Computed values

Within r2SCAN, oxygen interstitial close to the amorphous La<sub>2</sub>O<sub>3</sub>/amorphous SiO<sub>2</sub> interface (host: amorphous La<sub>2</sub>O<sub>3</sub>, depth from interface 1: 4.4 Å, coordination at charge +2: 2 La + 1 Si, at charge -2: 2 La + 1 Si) (remark: one site in one model; a metastable level in HSE06; includes a wider rearrangement of the stack; the defect moves or rebonds away from this site; the same calculation in HSE06 missed its lab check) is found to have a transition level above valence band of amorphous La2O3 (0/-1) of 1.62 eV.

Within r2SCAN, oxygen vacancy with 2 incorporated hydrogen atoms near the interface of amorphous La<sub>2</sub>O<sub>3</sub> on amorphous HfO<sub>2</sub> (a-HfO<sub>2</sub> side of interface 1, d = 0.5 Å) (remark: one site in one model; a metastable level in HSE06; the glass itself may hold the carrier; the passivant doesn't stay bonded at the defect; includes a wider rearrangement of the stack; its depth differs with its charge; the same calculation in HSE06 missed its lab check) is found to have a transition level above valence band of amorphous La2O3 (+4/+3) of 2.81 eV and a transition level above valence band of amorphous La2O3 (+3/+2) of 0.35 eV.